Simulation summary

## amorphous oxide of In and Ga in the atomic ratio 3:1, In atom (bonded to 6 O; 2.68 Å from the defect) at interstitial H (charge -1; as a hydroxyl; nearest metals In at 2.6 Å, In at 2.6 Å, In at 2.7 Å, In at 2.7 Å and In at 3.1 Å)
HSE06 on r²SCAN geometries results
remark: such values missed their lab check, which had only other elements; a learned potential made the glass; metals trap two of the electrons, and in HSE06 such forms are almost never as stable as charge +1; includes a lasting rearrangement of the glass
¹¹⁵In nuclear quadrupole coupling constant (C_Q): 223 MHz

## non-crystalline In–Ga–Zn oxide with [In]:[Ga]:[Zn] = 3:1:1, In atom (bonded to 5 O at 2.08 to 2.30 Å), defect-free, quenched sample 5
DFT-r2SCAN results
remark: such values missed their lab check, which had only other elements; a learned potential made the glass
¹¹⁵In nuclear quadrupole coupling constant (C_Q): -154 MHz
electric-field-gradient (EFG) asymmetry η: 0.51